{"formula": "monoclinic Ta2MoWSi2C6", "sg": "Cm", "case": "+2.4% biaxial strain in (001), no Poisson relaxation", "xc": "r2SCAN meta-GGA", "mean density of states in a window of roughly ±0.4 eV centred on EF [states/eV per atom]": 0.406, "total energy per atom referenced to zero strain [meV per atom]": 22.41, "average in-plane stress (tensile positive) [GPa]": 11.54}
{"formula": "orthorhombic CoIn2", "sg": "Fddd", "case": "-0.75% strain applied along the [001] axis", "xc": "HISS", "calculated bandgap energy [eV]": 0.00}
{"formula": "orthorhombic RuB", "sg": "Immm", "xc": "r2SCAN meta-GGA", "volume [A^3/atom]": 10.3}
{"formula": "monoclinic C24F16N2", "sg": "P21/c", "xc": "r2SCAN+D3(BJ)", "conduction-band effective mass [mₑ]": 6.93}